Relaxed structures from a DFT study of interstitial Mn in Al7BN8 (Cm)

They can include metastable forms and reference structures, such as a clean host or a free molecule. Learned potentials proposed many of the starting structures, and made any amorphous part.

A periodic cell (Al42B6MnN48, atomic moments summing to 3 μB), relaxed in r2SCAN with forces of up to 0.17 eV/Å left:
97
Lattice="9.7657 0 0.0055 4.8829 -9.1373 0.0027 -0.0177 0 -10.5579" pbc="T T T"
Al 5.033 -6.098 -10.522
N 12.901 -6.106 -10.533
Al 9.882 -3.066 -10.519
N 8.001 -3.047 -10.524
N 3.088 -0.011 -10.525
Al 4.973 -0.05 -10.54
Al 0.118 -0.018 -10.363
N 12.935 -9.121 -10.109
N 5.574 -7.593 -9.587
Al 7.424 -7.63 -9.618
N 10.375 -7.628 -9.642
Al 2.506 -4.586 -9.644
Al 7.389 -4.555 -9.63
N 10.393 -4.618 -9.636
N 5.507 -4.546 -9.636
N 5.497 -1.564 -9.627
N 10.436 -1.574 -9.581
Al 2.524 -1.527 -9.619
Al 12.259 -7.54 -9.491
Al 7.386 -1.586 -9.547
Al 4.96 -4.588 -7.864
Al 9.845 -4.579 -7.855
N 7.943 -7.759 -7.778
Al 4.974 -7.597 -7.833
Al 9.846 -7.644 -7.842
N 3.048 -4.681 -7.819
N 7.933 -4.472 -7.802
Al 9.835 -1.57 -7.825
Al 4.969 -1.531 -7.842
N 3.057 -1.409 -7.785
N 12.819 -7.433 -7.706
N 7.918 -1.717 -7.719
N 5.557 -6.083 -6.986
Al 7.394 -6.105 -6.975
N 10.589 -6.102 -7.017
B 12.242 -6.085 -6.968
Al 2.503 -3.061 -6.986
N 5.705 -3.071 -7.012
B 7.352 -3.081 -6.977
N 10.431 -3.076 -6.972
N 0.824 -0.022 -7.022
B 2.473 -0.022 -7.001
N 5.569 -0.016 -6.994
Al 7.408 -0.002 -6.973
N 12.738 -6.057 -5.446
N 7.851 -3.104 -5.409
N 2.999 -0.033 -5.415
Al 4.87 -6.111 -5.284
N 8.044 -6.099 -5.257
Al 9.912 -6.102 -5.259
N 3.119 -3.057 -5.257
Al 4.989 -3.093 -5.276
Al 9.747 -3.078 -5.267
Al 0.125 -0.011 -5.267
Al 4.893 -0.028 -5.281
N 8.014 -0.004 -5.227
Al 7.335 -1.552 -4.453
N 10.393 -7.657 -4.355
N 5.59 -7.61 -4.438
Al 7.436 -7.61 -4.412
Al 12.284 -7.593 -4.383
Al 7.368 -4.637 -4.353
Al 2.488 -4.543 -4.366
Al 2.449 -1.567 -4.397
N 5.456 -1.551 -4.381
N 10.341 -1.56 -4.355
N 5.477 -4.626 -4.338
N 10.379 -4.561 -4.342
N 13.109 -7.108 -2.818
Al 5.153 -7.483 -2.673
Al 9.806 -7.645 -2.599
Al 4.913 -4.602 -2.567
Al 9.831 -4.604 -2.573
Al 4.779 -1.677 -2.646
N 7.831 -1.639 -2.642
Al 9.787 -1.54 -2.581
N 7.891 -7.519 -2.525
N 7.935 -4.756 -2.509
N 2.999 -4.303 -2.511
N 2.912 -1.644 -2.539
B 6.898 -0.505 -2.125
N 5.453 -0.17 -1.817
N 5.42 -9.102 -1.681
N 5.793 -6.053 -1.695
B 7.376 -6.077 -1.698
N 10.443 -6.137 -1.724
Al 12.275 -5.917 -1.72
Al 7.343 -3.167 -1.683
N 5.505 -3.09 -1.724
N 10.543 -3.051 -1.722
B 2.415 -3.015 -1.749
Al 2.455 -0.005 -1.693
Mn 12.944 -8.473 -1.411
N 7.921 -6.095 -0.109
N 2.998 -3.044 -0.121
Al 9.801 -6.112 0.005
Al 4.891 -3.06 0.003

A periodic cell (Al42B6MnN48, charge +2, atomic moments summing to 4.5 μB), relaxed in r2SCAN with forces of up to 0.23 eV/Å left:
97
Lattice="9.7657 0 0.0055 4.8829 -9.1373 0.0027 -0.0177 0 -10.5579" pbc="T T T"
Al 9.953 -3.056 -10.55
N 3.148 -0.014 -10.555
Al 9.883 -9.122 -10.533
Al 5 -6.123 -10.536
Al 4.893 -3.054 -10.538
N 8.029 -3.056 -10.416
Al 7.353 -4.717 -9.774
Al 7.354 -1.393 -9.776
Al 2.541 -4.595 -9.697
N 10.453 -4.619 -9.708
Al 2.541 -1.515 -9.696
N 10.453 -1.492 -9.707
N 5.5 -7.653 -9.618
Al 7.384 -7.694 -9.635
N 10.384 -7.592 -9.614
Al 12.267 -7.553 -9.632
N 5.496 -4.562 -9.607
N 5.496 -1.545 -9.608
N 8.126 -4.95 -8.075
N 8.128 -1.157 -8.075
Mn 8.151 -3.052 -8.009
Al 10.023 -4.763 -7.939
Al 4.897 -4.633 -7.853
Al 4.897 -1.478 -7.853
Al 10.024 -1.344 -7.938
N 7.934 -7.849 -7.774
Al 9.837 -7.668 -7.844
Al 4.954 -7.579 -7.847
N 12.818 -7.399 -7.77
N 2.998 -4.666 -7.809
N 3 -1.448 -7.809
N 10.26 -3.054 -7.084
N 5.753 -9.071 -6.97
B 7.351 -9.111 -6.963
Al 12.274 -9.023 -6.986
Al 7.393 -6.224 -6.99
N 10.635 -6.172 -6.968
N 5.554 -6.075 -6.971
B 12.236 -6.134 -6.963
Al 2.426 -3.056 -7.004
N 5.553 -0.034 -6.971
N 5.584 -3.054 -6.852
B 6.866 -3.057 -6.303
N 12.75 -6.088 -5.385
N 2.983 -0.023 -5.391
Al 4.872 -6.1 -5.255
N 3.002 -3.055 -5.253
Al 9.752 -3.055 -5.277
Al 4.872 -0.009 -5.254
Al 4.987 -9.13 -5.247
N 7.993 -6.1 -5.25
Al 9.87 -6.117 -5.246
N 7.766 -3.055 -5.234
N 7.994 -0.01 -5.25
Al 4.815 -3.054 -5.067
N 10.376 -7.651 -4.352
N 5.494 -7.594 -4.356
Al 7.37 -7.614 -4.364
Al 12.252 -7.633 -4.362
Al 2.442 -4.568 -4.352
N 10.328 -4.552 -4.371
N 10.327 -1.558 -4.371
Al 2.441 -1.543 -4.352
N 5.461 -4.6 -4.311
N 5.461 -1.507 -4.31
Al 7.329 -4.707 -4.241
Al 7.328 -1.404 -4.241
Al 4.952 -7.631 -2.585
Al 9.836 -7.615 -2.581
Al 9.841 -4.593 -2.571
Al 9.841 -1.516 -2.57
N 12.803 -7.74 -2.542
N 7.922 -7.509 -2.544
N 7.93 -4.708 -2.468
Al 4.943 -4.576 -2.524
N 3.032 -4.446 -2.528
N 3.03 -1.665 -2.528
Al 4.942 -1.532 -2.525
N 7.931 -1.406 -2.468
N 10.592 -3.054 -1.754
N 10.594 -9.13 -1.723
B 12.233 -9.081 -1.717
B 7.35 -6.166 -1.72
N 5.711 -6.113 -1.726
N 10.438 -6.107 -1.732
Al 12.272 -6.103 -1.711
B 2.469 -3.056 -1.741
N 5.565 -3.053 -1.686
Al 7.402 -3.056 -1.659
N 0.671 0 -1.739
Al 2.506 -0.008 -1.715
N 12.766 -9.06 -0.2
N 7.884 -6.188 -0.201
N 3.026 -3.056 -0.152
Al 4.907 -9.128 -0.025
Al 9.79 -6.117 -0.02
N 12.931 -6.097 0.008

A periodic cell (Al42B6MnN48, charge +1, atomic moments summing to 3.7 μB), relaxed in r2SCAN:
97
Lattice="9.7657 0 0.0055 4.8829 -9.1373 0.0027 -0.0177 0 -10.5579" pbc="T T T"
Al 9.897 -9.115 -10.545
Al 5.014 -6.107 -10.547
N 8.028 -3.043 -10.495
Al 7.369 -4.664 -9.78
Al 7.369 -1.422 -9.78
Al 7.391 -7.67 -9.652
Al 2.554 -4.585 -9.713
N 10.47 -4.603 -9.738
Al 2.555 -1.502 -9.714
N 10.471 -1.483 -9.738
N 5.506 -7.644 -9.635
N 10.389 -7.577 -9.633
Al 12.273 -7.554 -9.649
N 5.5 -4.548 -9.621
N 5.5 -1.537 -9.622
N 8.157 -4.946 -8.109
N 8.16 -1.141 -8.109
Al 10.036 -4.74 -7.967
Al 10.039 -1.346 -7.967
Al 9.841 -7.654 -7.862
Al 4.958 -7.569 -7.864
Al 4.912 -4.588 -7.852
Mn 8.189 -3.043 -7.913
Al 4.912 -1.497 -7.853
N 7.938 -7.834 -7.792
N 12.821 -7.39 -7.789
N 3.001 -4.657 -7.825
N 3.003 -1.434 -7.828
N 10.284 -3.044 -7.091
N 5.76 -9.063 -6.988
B 7.358 -9.102 -6.984
Al 12.284 -9.025 -7.012
Al 7.401 -6.198 -7.014
N 10.642 -6.159 -6.987
N 5.56 -6.062 -6.994
B 12.242 -6.117 -6.985
Al 2.436 -3.044 -7.006
N 5.56 -0.023 -6.996
N 5.516 -3.042 -6.839
B 6.922 -3.042 -6.474
N 12.753 -6.077 -5.4
N 2.987 -0.01 -5.407
Al 4.983 -9.123 -5.269
Al 4.876 -6.085 -5.277
N 7.99 -6.082 -5.271
Al 9.867 -6.1 -5.266
N 2.996 -3.043 -5.253
Al 9.713 -3.043 -5.296
Al 4.877 -0.001 -5.28
N 7.99 -0.003 -5.271
N 7.738 -3.043 -5.236
Al 4.827 -3.043 -5.104
N 5.493 -7.586 -4.376
Al 7.371 -7.596 -4.388
N 10.375 -7.638 -4.375
Al 12.253 -7.627 -4.385
Al 2.438 -4.553 -4.367
N 10.324 -4.539 -4.388
Al 2.438 -1.534 -4.367
N 10.324 -1.546 -4.389
Al 7.32 -4.662 -4.284
N 5.448 -4.596 -4.324
N 5.448 -1.489 -4.324
Al 7.32 -1.424 -4.284
N 12.805 -7.724 -2.563
Al 4.954 -7.617 -2.603
Al 9.837 -7.605 -2.601
N 7.923 -7.5 -2.565
Al 9.834 -4.583 -2.591
Al 9.835 -1.503 -2.592
N 7.923 -4.707 -2.499
Al 4.939 -4.565 -2.546
N 3.026 -4.435 -2.539
N 3.026 -1.651 -2.54
Al 4.938 -1.52 -2.546
N 7.924 -1.379 -2.499
N 5.554 -9.125 -1.753
N 10.437 -6.097 -1.751
B 2.466 -3.044 -1.756
N 10.591 -3.042 -1.773
Al 7.389 -9.132 -1.726
N 10.593 -9.122 -1.74
B 12.237 -9.086 -1.739
N 5.711 -6.1 -1.743
B 7.354 -6.138 -1.741
Al 12.273 -6.093 -1.723
N 5.563 -3.042 -1.713
Al 7.403 -3.043 -1.702
N 12.766 -9.064 -0.215
N 7.883 -6.161 -0.218
N 3.04 -3.044 -0.169
Al 4.906 -9.121 -0.039
N 8.057 -9.131 -0.01
Al 9.789 -6.102 -0.037
N 12.94 -6.093 -0.008
Al 4.924 -3.043 0.002
Al 9.954 -3.043 -0.01

A periodic cell (Al42B6MnN48, charge +2, net moment 5 μB), relaxed in HSE06 with forces of up to 0.14 eV/Å left:
97
Lattice="9.7657 0 0.0055 4.8829 -9.1373 0.0027 -0.0177 0 -10.5579" pbc="T T T"
N 7.992 -9.115 -10.538
Al 9.852 -9.091 -10.539
Al 5.014 -6.114 -10.521
N 12.916 -6.123 -10.532
Al 9.737 -0.012 -10.509
N 8.037 -3.011 -10.434
Al 2.601 -1.585 -9.84
Al 2.568 -4.614 -9.687
Al 7.374 -4.64 -9.713
N 10.48 -4.59 -9.691
N 5.365 -1.537 -9.663
Al 7.197 -1.477 -9.675
N 5.491 -7.652 -9.593
Al 7.36 -7.65 -9.617
N 10.338 -7.568 -9.591
Al 12.237 -7.568 -9.612
N 5.497 -4.545 -9.61
N 10.43 -1.514 -9.606
Mn 8.811 -2.857 -8.273
N 8.202 -4.817 -8.06
N 2.982 -1.784 -8.01
Al 10.091 -4.814 -7.907
Al 4.847 -1.516 -7.87
Al 4.938 -7.556 -7.836
Al 9.803 -7.64 -7.814
N 12.81 -7.511 -7.762
N 3.044 -4.836 -7.794
Al 4.962 -4.587 -7.834
Al 1.137 -1.398 -7.818
N 7.897 -7.746 -7.696
N 7.517 -1.581 -7.702
B 12.272 -6.178 -6.951
N 5.57 -6.06 -6.964
Al 7.412 -6.033 -6.973
Al 2.57 -3.265 -6.96
N 10.45 -3.081 -7.028
N 5.432 -0.012 -6.962
Al 12.171 -9.057 -6.917
N 5.795 -8.975 -6.885
N 10.673 -6.21 -6.932
N 5.577 -3.015 -6.915
B 7.258 -8.65 -6.683
B 6.988 -2.597 -6.704
N 12.763 -6.08 -5.37
N 7.767 -2.931 -5.408
N 7.841 -9.025 -5.34
Al 9.722 -3.001 -5.307
Al 4.945 -9.088 -5.193
Al 9.742 -9.089 -5.227
N 12.851 -9.095 -5.216
Al 4.886 -6.061 -5.244
Al 9.88 -6.077 -5.222
N 8.003 -6.025 -5.232
N 3.076 -3.022 -5.231
Al 4.924 -3.023 -5.148
Al 2.461 -4.531 -4.35
N 10.337 -4.498 -4.38
Al 2.449 -1.518 -4.356
N 10.337 -1.518 -4.37
N 5.475 -7.555 -4.307
N 10.372 -7.606 -4.319
Al 12.249 -7.602 -4.314
Al 7.347 -7.48 -4.284
N 5.485 -4.565 -4.325
Al 7.35 -4.541 -4.339
N 5.451 -1.457 -4.317
Al 7.329 -1.407 -4.273
Al 9.836 -7.585 -2.552
Al 4.965 -4.557 -2.552
Al 9.827 -4.572 -2.59
Al 9.834 -1.492 -2.573
N 12.791 -7.745 -2.479
Al 4.935 -7.616 -2.532
N 7.916 -7.459 -2.497
N 7.921 -4.664 -2.5
N 3.038 -4.443 -2.54
N 3.025 -1.633 -2.529
Al 4.94 -1.513 -2.537
N 7.918 -1.365 -2.466
B 2.478 -3.078 -1.776
N 10.602 -3.036 -1.78
N 5.528 -9.134 -1.679
Al 7.365 -9.111 -1.706
N 10.59 -9.114 -1.709
B 12.214 -9.105 -1.691
N 5.713 -6.087 -1.713
B 7.339 -6.112 -1.706
N 10.431 -6.07 -1.712
Al 12.267 -6.085 -1.688
N 5.573 -3.034 -1.709
Al 7.409 -3.026 -1.665
N 7.865 -6.129 -0.178
N 3.018 -3.11 -0.248
N 12.726 -9.124 -0.078
Al 9.767 -6.081 -0.004
Al 4.897 -3.074 -0.021
Al 9.999 -3.052 -0.038

A periodic cell (Al42B6MnN48, charge +1, net moment 4 μB), relaxed in HSE06:
97
Lattice="9.7657 0 0.0055 4.8829 -9.1373 0.0027 -0.0177 0 -10.5579" pbc="T T T"
N 7.982 -3.036 -10.55
N 7.868 -9.134 -10.529
N 12.608 -9.135 -10.515
Al 4.976 -6.077 -10.548
N 12.864 -6.094 -10.548
Al 9.86 -3.054 -10.547
Al 9.699 -9.134 -10.377
N 5.431 -7.639 -9.669
Al 2.478 -4.582 -9.672
N 10.364 -4.592 -9.654
N 5.482 -4.54 -9.655
Al 7.361 -4.549 -9.668
N 10.314 -1.493 -9.666
Al 7.311 -7.626 -9.642
N 10.319 -7.579 -9.598
Al 12.193 -7.513 -9.558
N 5.436 -1.552 -9.601
Al 7.309 -1.618 -9.561
Al 2.429 -1.506 -9.645
Al 4.944 -7.594 -7.871
Al 4.945 -4.572 -7.881
Al 9.829 -4.56 -7.879
Al 9.826 -1.537 -7.869
N 7.897 -7.748 -7.812
Al 9.812 -7.612 -7.82
N 12.796 -7.464 -7.771
N 3.028 -4.683 -7.846
N 7.912 -4.449 -7.842
N 7.912 -1.668 -7.774
Al 4.929 -1.519 -7.822
N 3.015 -1.383 -7.814
N 5.705 -9.134 -7.054
B 7.341 -9.135 -7.032
N 10.44 -9.133 -6.989
Al 12.278 -9.134 -6.976
N 5.547 -6.079 -7.032
Al 7.381 -6.085 -7.003
N 10.59 -6.076 -7.02
B 12.229 -6.039 -7.021
N 5.707 -3.055 -7.022
B 7.346 -3.093 -7.023
N 10.43 -3.052 -7.03
Al 2.499 -3.047 -7.007
N 7.914 -9.135 -5.451
N 12.754 -6.014 -5.502
N 7.871 -3.119 -5.505
Al 5.064 -9.135 -5.292
Al 9.799 -9.135 -5.275
Al 4.895 -6.074 -5.319
N 8.05 -6.086 -5.289
Al 9.909 -6.068 -5.266
Al 5.025 -3.063 -5.269
Al 9.778 -3.057 -5.317
N 3.166 -3.046 -5.292
N 12.918 -9.134 -5.21
N 5.597 -7.574 -4.463
Al 12.262 -7.506 -4.505
Al 7.379 -1.626 -4.508
N 10.48 -1.558 -4.46
Al 7.447 -7.594 -4.432
N 5.514 -4.599 -4.355
Al 7.4 -4.626 -4.371
Al 2.517 -4.506 -4.374
N 10.397 -4.531 -4.353
Al 2.565 -1.539 -4.435
N 10.392 -7.628 -4.34
N 5.509 -1.503 -4.341
N 13.051 -7.23 -2.832
N 8.166 -1.902 -2.834
Al 5.167 -7.433 -2.692
Al 10.048 -1.699 -2.69
Mn 13.082 -9.135 -2.634
Al 9.803 -7.587 -2.57
Al 9.85 -4.608 -2.581
Al 4.967 -4.524 -2.583
Al 4.92 -1.545 -2.572
N 7.893 -7.52 -2.542
N 7.946 -4.795 -2.509
N 3.062 -4.337 -2.512
N 3.008 -1.616 -2.542
N 5.41 -9.135 -1.816
Al 7.326 -9.135 -1.724
B 7.369 -6.059 -1.705
N 10.453 -6.114 -1.714
N 5.775 -6.018 -1.709
Al 12.294 -5.978 -1.735
Al 7.41 -3.154 -1.737
B 2.487 -3.068 -1.712
N 10.657 -3.113 -1.707
N 5.569 -3.018 -1.715
N 10.41 -9.133 -1.553
B 11.811 -9.134 -1.188
N 7.875 -6.102 -0.13
N 2.993 -3.03 -0.132
Al 14.606 -9.135 -0.015
Al 9.766 -6.092 0.001
Al 4.883 -3.04 0

A periodic cell (Al42B6MnN48, net moment 3 μB), relaxed in HSE06:
97
Lattice="9.7657 0 0.0055 4.8829 -9.1373 0.0027 -0.0177 0 -10.5579" pbc="T T T"
N 8.059 -9.127 -10.551
Al 9.922 -9.121 -10.525
Al 5.039 -6.108 -10.528
N 12.942 -6.101 -10.548
Al 4.929 -3.046 -10.539
N 8.042 -3.046 -10.526
Al 7.403 -4.64 -9.755
Al 7.404 -1.452 -9.755
Al 2.573 -4.589 -9.7
N 10.496 -4.599 -9.739
Al 2.572 -1.503 -9.7
N 10.496 -1.493 -9.739
N 5.517 -7.652 -9.62
Al 7.405 -7.663 -9.632
N 10.4 -7.577 -9.618
Al 12.288 -7.566 -9.629
N 5.518 -4.549 -9.601
N 5.518 -1.542 -9.601
N 8.208 -4.977 -8.141
N 8.209 -1.117 -8.139
Al 10.04 -4.725 -7.969
Al 10.041 -1.368 -7.968
N 7.943 -7.84 -7.771
Al 4.964 -7.584 -7.846
Al 9.847 -7.645 -7.844
N 12.824 -7.39 -7.768
N 3 -4.671 -7.812
Al 4.916 -4.586 -7.824
Al 4.915 -1.505 -7.824
N 2.999 -1.421 -7.812
Mn 8.149 -3.047 -7.658
N 10.311 -3.047 -7.057
N 5.776 -9.079 -6.981
B 7.365 -9.113 -6.984
Al 12.298 -9.064 -7.014
Al 7.415 -6.166 -7.017
N 5.568 -6.072 -6.987
N 10.658 -6.15 -6.978
B 12.248 -6.116 -6.981
Al 2.454 -3.046 -6.981
N 5.569 -0.02 -6.987
N 5.409 -3.044 -6.821
B 6.847 -3.046 -6.44
N 12.76 -6.077 -5.39
N 2.995 -0.015 -5.395
Al 4.996 -9.128 -5.264
Al 4.885 -6.085 -5.272
N 8.002 -6.089 -5.266
Al 9.878 -6.101 -5.261
Al 9.723 -3.046 -5.262
Al 4.886 -0.007 -5.272
N 8.003 -0.003 -5.265
N 2.982 -3.046 -5.216
N 7.762 -3.046 -5.171
Al 4.813 -3.045 -5.085
N 5.502 -7.588 -4.366
Al 7.382 -7.597 -4.384
N 10.384 -7.64 -4.363
Al 12.265 -7.633 -4.381
N 10.335 -4.551 -4.363
N 10.335 -1.541 -4.363
Al 7.335 -4.657 -4.288
Al 2.444 -4.561 -4.344
N 5.452 -4.6 -4.309
Al 2.444 -1.531 -4.344
N 5.452 -1.491 -4.308
Al 7.335 -1.434 -4.288
N 12.814 -7.728 -2.551
Al 4.964 -7.62 -2.591
Al 9.847 -7.609 -2.588
N 7.931 -7.501 -2.554
Al 9.84 -4.591 -2.572
Al 9.84 -1.501 -2.572
N 7.926 -4.728 -2.489
Al 4.951 -4.57 -2.532
N 3.036 -4.435 -2.515
N 3.035 -1.657 -2.515
Al 4.95 -1.521 -2.531
N 7.927 -1.364 -2.489
N 10.608 -3.046 -1.763
N 5.565 -9.124 -1.734
Al 7.401 -9.13 -1.705
N 10.607 -9.124 -1.727
B 12.25 -9.097 -1.727
N 5.724 -6.104 -1.73
B 7.367 -6.132 -1.73
N 10.448 -6.105 -1.732
Al 12.284 -6.099 -1.702
B 2.48 -3.046 -1.738
N 5.574 -3.045 -1.703
Al 7.413 -3.046 -1.708
N 12.768 -9.074 -0.212
N 7.885 -6.156 -0.216
N 3.062 -3.046 -0.161
Al 4.908 -9.131 -0.017
Al 9.791 -6.099 -0.014
Al 9.959 -3.046 0

A periodic cell (Al42B6MnN48, charge -1, net moment 2 μB), relaxed in HSE06:
97
Lattice="9.7657 0 0.0055 4.8829 -9.1373 0.0027 -0.0177 0 -10.5579" pbc="T T T"
Al 5.027 -0.02 -10.551
Al 4.882 -6.101 -10.467
N 12.788 -6.101 -10.479
Al 9.91 -3.044 -10.548
Al 9.918 -6.102 -10.446
N 8.11 -6.1 -10.25
N 5.514 -7.631 -9.656
N 5.512 -4.57 -9.656
N 5.534 -1.568 -9.662
Al 7.416 -1.559 -9.672
Al 2.533 -1.506 -9.674
N 10.417 -1.495 -9.658
Al 7.421 -7.654 -9.616
N 10.452 -7.667 -9.614
Al 12.292 -7.638 -9.621
Al 2.526 -4.564 -9.626
Al 7.419 -4.546 -9.616
N 10.451 -4.535 -9.615
Al 9.864 -7.655 -7.863
Al 5.003 -7.617 -7.862
Al 5.002 -4.584 -7.862
Al 9.864 -4.546 -7.863
Al 4.993 -1.525 -7.888
Al 9.875 -1.539 -7.886
N 7.946 -7.803 -7.769
N 12.854 -7.495 -7.79
N 3.088 -4.706 -7.795
N 7.947 -4.399 -7.769
N 7.962 -1.645 -7.837
N 3.08 -1.419 -7.84
N 10.628 -6.101 -7.055
N 5.599 -6.101 -7.013
Al 7.438 -6.101 -7.002
B 12.272 -6.1 -7.024
Al 2.54 -3.042 -7.004
N 5.746 -3.047 -7.044
B 7.388 -3.05 -7.009
N 10.467 -3.036 -7.007
N 0.864 -0.017 -7.046
B 2.506 -0.015 -7.013
N 5.585 -0.027 -7.01
Al 7.424 -0.021 -7.002
N 7.878 -3.026 -5.467
N 2.996 -0.039 -5.469
N 12.824 -6.101 -5.443
Al 4.947 -6.101 -5.294
N 8.049 -6.101 -5.263
Al 9.932 -6.102 -5.295
Al 9.777 -3.057 -5.299
N 3.197 -3.033 -5.289
Al 5.07 -3.032 -5.293
Al 0.186 -0.032 -5.295
Al 4.895 -0.007 -5.303
N 8.079 -0.03 -5.287
Al 12.315 -7.659 -4.455
N 10.483 -7.645 -4.464
N 10.484 -4.557 -4.467
Al 2.549 -4.542 -4.461
N 5.52 -7.618 -4.371
Al 7.428 -7.63 -4.386
N 5.519 -4.583 -4.372
Al 7.427 -4.572 -4.386
Al 2.536 -1.564 -4.375
N 10.413 -1.572 -4.362
N 5.531 -1.492 -4.365
Al 7.42 -1.5 -4.373
N 8.248 -7.951 -2.786
N 8.253 -4.246 -2.789
Al 4.815 -7.748 -2.661
Al 10.058 -7.723 -2.665
Al 4.81 -4.451 -2.662
Al 10.063 -4.478 -2.666
N 12.705 -7.796 -2.571
N 2.936 -4.405 -2.577
Al 4.978 -1.533 -2.588
Al 9.859 -1.531 -2.585
N 3.071 -1.725 -2.521
N 7.952 -1.338 -2.518
B 6.362 -6.092 -1.868
N 5.58 -9.133 -1.753
N 4.973 -6.099 -1.788
Mn 8.071 -6.095 -1.823
N 5.579 -3.069 -1.753
B 2.481 -3.016 -1.752
N 10.396 -6.101 -1.734
Al 12.327 -6.101 -1.712
Al 7.438 -3.014 -1.745
N 10.672 -2.994 -1.71
Al 2.555 -0.05 -1.748
N 5.789 -0.07 -1.714
B 7.365 -0.046 -1.749
N 3.055 -3.055 -0.138
N 7.938 -0.008 -0.136
Al 4.942 -3.062 -0.024
N 8.049 -3.057 0.003
Al 0.059 -0.002 -0.026
N 3.167 -0.008 0.001

A periodic cell (Al42B6MnN48, charge -2, net moment 3 μB), relaxed in HSE06:
97
Lattice="9.7657 0 0.0055 4.8829 -9.1373 0.0027 -0.0177 0 -10.5579" pbc="T T T"
N 8.042 -3.059 -10.552
Al 4.875 -6.1 -10.463
N 12.781 -6.077 -10.465
N 3.147 -0.03 -10.547
Al 5.024 -0.021 -10.547
Al 9.942 -6.094 -10.438
N 8.129 -6.105 -10.241
N 5.514 -7.63 -9.655
N 5.523 -4.581 -9.663
N 5.543 -1.562 -9.665
Al 7.42 -1.561 -9.668
N 10.43 -1.499 -9.66
Al 7.425 -7.662 -9.61
N 10.456 -7.67 -9.612
Al 12.297 -7.629 -9.614
Al 7.425 -4.551 -9.613
Al 2.565 -4.495 -9.586
N 10.47 -4.529 -9.614
Al 2.565 -1.566 -9.639
Al 9.855 -7.667 -7.86
Al 4.996 -7.608 -7.858
Al 4.954 -4.559 -7.875
Al 9.886 -4.553 -7.863
Al 4.95 -1.552 -7.898
Al 9.896 -1.534 -7.885
N 7.942 -7.763 -7.762
N 12.852 -7.537 -7.785
N 7.962 -4.396 -7.767
N 7.975 -1.657 -7.834
N 3.048 -1.284 -7.779
N 3.057 -4.839 -7.734
Al 2.584 -3.044 -7.11
N 5.73 -9.133 -7.034
B 7.393 -9.122 -7.003
N 5.591 -6.082 -7.016
Al 7.431 -6.08 -6.999
N 10.61 -6.127 -7.043
B 12.271 -6.14 -7.009
N 5.766 -3.048 -7.038
B 7.399 -3.049 -7.015
N 10.49 -3.037 -7.02
N 5.579 -0.046 -7.013
Al 7.418 -0.045 -7
N 7.894 -3.026 -5.465
N 12.82 -6.132 -5.418
N 2.995 -0.01 -5.447
Al 4.943 -6.099 -5.296
N 8.04 -6.097 -5.253
Al 9.921 -6.11 -5.293
Al 9.795 -3.055 -5.318
N 3.195 -3.035 -5.339
Al 5.065 -3.033 -5.303
Al 0.178 -0.024 -5.295
Al 4.893 -0.012 -5.305
N 8.07 -0.035 -5.277
N 10.474 -7.651 -4.453
N 10.478 -4.559 -4.477
Al 2.547 -4.544 -4.497
Al 12.307 -7.669 -4.436
N 5.517 -7.614 -4.364
Al 7.426 -7.624 -4.368
N 5.521 -4.579 -4.372
Al 7.429 -4.564 -4.388
Al 2.538 -1.564 -4.413
N 10.413 -1.568 -4.374
N 5.535 -1.498 -4.367
Al 7.422 -1.509 -4.37
N 8.24 -7.932 -2.76
N 8.245 -4.255 -2.784
Al 4.813 -7.744 -2.656
Al 10.051 -7.718 -2.653
Al 10.059 -4.479 -2.676
Al 4.803 -4.444 -2.666
N 12.704 -7.799 -2.556
N 2.931 -4.409 -2.62
N 3.07 -1.713 -2.567
Al 4.976 -1.537 -2.591
Al 9.861 -1.529 -2.595
N 7.952 -1.342 -2.516
N 5.581 -9.132 -1.755
N 4.959 -6.093 -1.789
B 6.351 -6.086 -1.842
Mn 8.06 -6.091 -1.793
B 2.486 -3.013 -1.784
N 10.4 -6.095 -1.733
Al 12.335 -6.084 -1.708
N 5.576 -3.068 -1.746
Al 7.435 -3.018 -1.737
N 10.661 -2.991 -1.735
Al 2.56 -0.063 -1.743
N 5.787 -0.07 -1.712
B 7.367 -0.044 -1.74
N 3.039 -3.054 -0.27
N 7.945 -0.006 -0.135
Al 4.913 -3.064 -0.003
Al 9.945 -3.045 0.004
Al 0.071 -0.007 -0.022
